Calculations on a neutral Sn-on-Rh antisite in La3Rh2PtSn3 (P31m) (27-atom cell) with hybrid DFT (HSE06) yield a density of states within about 0.4 eV of the Fermi level of 0.269 states/eV per atom.
Calculations on a neutral manganese vacancy defect ($\mathrm{Vac_{Mn}}$) (9-fold site) in Ca$_{2}$Mn$_{2}$O$_{2}$SSe (P1) (32-atom cell) with DFT (r2SCAN) yield a net spin moment of the cell of 3 μB and a largest spin moment on one atom of 3.976 μB.
Calculations on the (100) surface plane of Nb$_{7}$Ti (I4/mmm) (4.6 Å film) with hybrid DFT (HSE06) (remark: doubtful) yield a density of states within about 0.2 eV of the Fermi level of 0.967 states/eV per atom.
With r²SCAN+rVV10, we obtain for the (100) surface of Ga5P2AsSb2 (Imm2) (8.1 Å film) an electron affinity of 4.05 eV.
Calculations on Al$_{3}$Au$_{2}$Hf$_{2}$RhZr (Amm2) with DFT (r2SCAN) yield a lattice constant a of 4.105 Å, a lattice constant b of 11.67 Å and a lattice constant c of 6.694 Å.
With hybrid DFT (HSE06), we obtain for Sc4C3 (I-43d) a formation energy of -0.65 eV per atom.
Calculations on Pd substituting for Pt (site 3 of 4) in HfPt9Zn2 (P4/mmm) (1 in 18) with DFT (r2SCAN) yield a substitution energy of 0.09 eV.
Calculations on a neutral indium-on-sodium antisite defect ($\mathrm{In_{Na}}$) (5-fold site) in In$_{2}$Na$_{2}$S$_{6}$Si (Cc) (44-atom cell) with hybrid DFT (HSE06) yield a mean outward shift of the defect site's first shell of neighbours of 0.166 Å and a largest shift of a host atom of 0.344 Å.